Calculated properties

near-interface Si vacancy, HfO2/SiO2 on (001) Si0.75Ge0.25 strained to the Si lattice, 7.3 Å into the Si0.75Ge0.25 from interface 4, the lower (001) face of Si0.75Ge0.25 against SiO2, at a site bonded to 1 Ge + 3 Si; HSE06 (remark: one site in one model; the carrier is trapped on other atoms nearby; this method missed its lab check); isotropic Ge-73 hyperfine coupling of the atom with the most spin (charge state +1) -136.9 MHz
H interstitial at the SiO2/Si0.5Ge0.5(001) interface (Si0.5Ge0.5 strained to Si), 0.4 Å into the amorphous SiO2 from interface 2, bonded to 1 Si at charge +1, bonded to 1 Si at charge -1; HSE06 (remark: one site in one model; its rebonding leaves an atom further out short of a bond; this method missed its lab check); isotropic Ge-73 hyperfine coupling of the atom with the most spin (charge state 0) -96.2 MHz